When Ba2ZrTiO6 [No. 225] is calculated with rigid-ion Morse (force field) (remark: doubtful: the cell and its end members may not have kept one structure), the formation energy referenced to the R3m phases of BaTiO3 and BaZrO3 is -9.633 meV atom⁻¹.